Calculated properties

When YMnRhGe2 (I-4m2) is calculated with r²SCAN, the mean atoms-in-molecules (AIM) charge on Y is 1.71 e, the mean atoms-in-molecules (AIM) charge on Mn is 0.61 e, the mean atoms-in-molecules (AIM) charge on Rh is -0.88 e and the mean atoms-in-molecules (AIM) charge on Ge is -0.72 e.

We ran r²SCAN on Zr5Sn4 intermetallic (P63/mcm, #193) and found that its mean atoms-in-molecules (AIM) charge on Zr is 1.12 e and its mean atoms-in-molecules (AIM) charge on Sn is -1.39 e.

When CeIn2WO8 (cerium indium tungsten oxide) (Cmmm, #65) is calculated with r²SCAN, the mean atoms-in-molecules (AIM) charge on Ce is 2.41 e, the mean atoms-in-molecules (AIM) charge on In is 2.03 e, the mean atoms-in-molecules (AIM) charge on W is 3.17 e and the mean atoms-in-molecules (AIM) charge on O is -1.20 e.

When Ag4Au5Sn intermetallic (P4/mmm, #123) is calculated with r²SCAN, the mean atoms-in-molecules (AIM) charge on Ag is 0.23 e, the mean atoms-in-molecules (AIM) charge on Au is -0.33 e and the mean atoms-in-molecules (AIM) charge on Sn is 0.73 e.

We ran r²SCAN on NiAu3 intermetallic (I4/mmm, #139) and found that its mean atoms-in-molecules (AIM) charge on Ni is 0.40 e and its mean atoms-in-molecules (AIM) charge on Au is -0.13 e.

We ran r2SCAN+rVV10 on BaAgVS4 (barium silver vanadium sulfide) (P21/m, #11) and found that its mean atoms-in-molecules (AIM) charge on Ag is 0.47 e, its mean atoms-in-molecules (AIM) charge on Ba is 1.53 e, its mean atoms-in-molecules (AIM) charge on V is 1.58 e and its mean atoms-in-molecules (AIM) charge on S is -0.90 e.

We ran r2SCAN+U+rVV10 on KHgCo2Cl8 (potassium mercury cobalt chloride) (P-1, #2) and found that its mean atoms-in-molecules (AIM) charge on K is 0.90 e, its mean atoms-in-molecules (AIM) charge on Hg is 0.99 e, its mean atoms-in-molecules (AIM) charge on Co is 1.28 e and its mean atoms-in-molecules (AIM) charge on Cl is -0.56 e.

When CeNi2Sb2 (cerium nickel antimonide) (P4/nmm, #129) is calculated with r²SCAN, the mean atoms-in-molecules (AIM) charge on Ce is 1.52 e, the mean atoms-in-molecules (AIM) charge on Ni is -0.41 e and the mean atoms-in-molecules (AIM) charge on Sb is -0.34 e.

When Tl2HfO3 (P21/m) is calculated with r2SCAN+rVV10, the mean atoms-in-molecules (AIM) charge on Tl is 0.67 e, the mean atoms-in-molecules (AIM) charge on Hf is 2.66 e and the mean atoms-in-molecules (AIM) charge on O is -1.33 e.

We ran r2SCAN+U on Cl1 F6 Pu2 (Immm, #71) and found that its mean atoms-in-molecules (AIM) charge on Pu is 2.59 e, its mean atoms-in-molecules (AIM) charge on Cl is -0.64 e and its mean atoms-in-molecules (AIM) charge on F is -0.76 e.

We ran r2SCAN+rVV10 on Cs2PdSe8 (cesium palladium selenide) (I41/acd, #142) and found that its mean atoms-in-molecules (AIM) charge on Cs is 0.82 e, its mean atoms-in-molecules (AIM) charge on Pd is 0.08 e and its mean atoms-in-molecules (AIM) charge on Se is -0.21 e.

When Rb2Pu2O7 (rubidium plutonium oxide) (P21/c, #14) is calculated with r2SCAN+U, the mean atoms-in-molecules (AIM) charge on Rb is 0.89 e, the mean atoms-in-molecules (AIM) charge on Pu is 2.72 e and the mean atoms-in-molecules (AIM) charge on O is -1.03 e.